Calculated properties

isolated Cs atom on free-standing monolayer 1H-MoS$_{2}$ containing a tilt grain boundary of misorientation angle 21.8° made of 5- and 7-membered rings with S-S homoelemental bonds; HSE06+rVV10 on r²SCAN+rVV10 geometries (remark: not checked against measurements); through-sheet diffusion barrier from where the atom lands 9.78 eV
gas-phase OA reaction Ir(hfac)(CO)$_{2}$ + H$_{2}$O ⟶ IrH(hfac)(OH)(CO)$_{2}$, hfac: hexafluoroacetylacetonate; transition-state theory with Eckart tunneling on r²SCAN-D4//ωB97X-D3(BJ) (remark: the same calculation in ωB97M-V missed its lab check on rates; may be far slower at low pressure); common logarithm of the high-pressure limiting rate coefficient in cm³ molecule⁻¹ s⁻¹ at 100 °C -32.0; common logarithm of the high-pressure limiting rate coefficient in cm³ molecule⁻¹ s⁻¹ at 200 °C -28.2; common logarithm of the high-pressure limiting rate coefficient in cm³ molecule⁻¹ s⁻¹ at 300 °C -25.6; common logarithm of the high-pressure limiting rate coefficient in cm³ molecule⁻¹ s⁻¹ at 400 °C -23.7
interstitial H in amorphous In-Ga-Sn-Zn oxide (In:Ga:Sn:Zn = 2:1:1:2); HISS (remark: a learned potential made the glass; not checked against measurements); std. dev. over samples of the (+1/-1) CTL (lowest-energy site per charge state, hydride sites only at charge -1) 0.19 eV
Ni$_{3}$Al in Pm$\bar{3}$m, Cu3Au-type (L1_2), tensile loading in the [100] direction, zero transverse and shear stresses; DFT-PBEsol (remark: past the first instability in PBEsol); lateral strain normal to both the tensile axis and [010] at 12.5% elongation -3.6 %; lateral strain normal to both the tensile axis and [010] at 15% elongation -4.0 %; lateral strain normal to both the tensile axis and [010] at 17.5% elongation -4.4 %; lateral strain normal to both the tensile axis and [010] at 20% elongation -4.7 %; lateral strain normal to both the tensile axis and [010] at 22.5% elongation -5.1 %; lateral strain normal to both the tensile axis and [010] at 25% elongation -5.3 %
SiH$_{2}$Cl$_{2}$ on the fluorinated anatase TiO$_{2}$(001) surface (terminal F, 4.7 per nm²), adsorbed as the whole molecule, 0.78 per square nanometre; r²SCAN+rVV10 (remark: not checked against measurements; partly dissociated, with a bond stretched by over 18%; the real surface's reconstruction is left out; at best metastable, as a reacted form is lower in r2SCAN+rVV10); E$_{slab}$+ads − E$_{slab}$ − E$_{ads}$,free -0.88 eV
Li solute at the Σ5(310)[001] STGB in fcc Cu, Cu-site substitution at the loosest site, GB area per solute 0.81 nm²; DFT-r2SCAN (remark: this method missed its lab check); segregation energy relative to a substitutional site in bulk Cu (negative = favorable segregation) -0.47 eV
polar orthorhombic (Pca21) Hf0.75Zr0.25O2 with Ca on 6.25% of the cation sites and compensating vacancies on 3.12% of the O sites, stress-free, one quasi-random Hf23Zr7Ca2O62 cell, single domain, axis 1 the long one and 3 along the polarization as counted from fluorite; DFT-HSE06 (remark: not checked against measurements); piezoelectric constant e$_{33}$ -1.00 C m⁻²; piezoelectric constant e$_{31}$ -1.30 C m⁻²; piezoelectric constant e$_{32}$ -1.40 C m⁻²; piezoelectric constant e$_{15}$ -0.24 C m⁻²; piezoelectric constant e$_{24}$ 0.48 C m⁻²
interstitial hydrogen close to the interface of amorphous Al$_{2}$O$_{3}$ with the (001) face of In$_{2}$O$_{3}$ in the bixbyite structure, 4.9 Å from interface 2 in a-Al$_{2}$O$_{3}$, bonded to 1 O for q = +1 and to 2 Al for q = -1; DFT-r2SCAN (remark: one site in one model; its depth differs with its charge; the same calculation in HSE06 missed its lab check); disproportionation energy U_eff for 2 D^q → D^(q+1) + D^(q−1), q = 0 -2.79 eV
polar o-phase (Pca21) HfO$_{2}$(001) capacitor with NiO$_{2}$-terminated LaNiO$_{3}$(001) top and bottom electrodes shorted together, 8 cation layers thick, cubic perovskite LaNiO$_{3}$ electrodes strained to the film, abrupt single-domain model, P relative to cubic fluorite; r²SCAN+rVV10 (remark: not checked against measurements; the electrode is strained by up to 6.6%; an electrode reconstructed; sensitive to spin; a band edge is near the Fermi level in r2SCAN+rVV10, so carriers may spill into the film); E$_{⊥}$ in the film (normal to the film plane, negative if opposing P) -1.0 MV/cm
oxygen interstitial (O_i) in a-In-Ga-Zn-O with In:Ga:Zn = 1:2:1, at a site where it rests at charge 0 as a peroxide ion, with O bonded to In at 2.11 Å, In at 2.21 Å, and O bonded to Zn at 2.03 Å, Zn at 2.21 Å, In at 2.25 Å, Fermi level at the conduction band minimum, against ½O2; DD-PBE0 (remark: a learned potential made the glass; not checked against measurements, and a related check on crystals missed; one site in one model); formation energy of the defect in the 0 charge state 0.53 eV; formation energy of the defect in the -2 charge state -1.89 eV
amorphous Ga-Zn oxide (Ga:Zn = 1:2), Zn atom (bonded to 4 O; 3.58 Å from the defect) at an O vacancy (charge +2; the missing O was bonded to 1 Ga and 3 Zn; nearest metals Zn at 2.3 Å, Zn at 2.8 Å, Zn at 3.3 Å, Zn at 3.3 Å and Zn at 3.6 Å); DFT-r2SCAN (remark: such values missed their lab check; a learned potential made the glass; includes a lasting rearrangement of the glass); ⁶⁷Zn quadrupolar coupling constant C_Q 36.8 MHz; quadrupole asymmetry parameter η 0.66
the reaction Ir(C2H4)2(acac)(g) + 9/2 CH3OH(g) → Ir(s) + Hacac(g) + 9/2 HCHO(g) + 4 CH4(g), Hacac: acetylacetone (enol), acac: acetylacetonate; CCSD(T) with measured sublimation enthalpies; ΔH$_{r}$ at 298 K -0.13 eV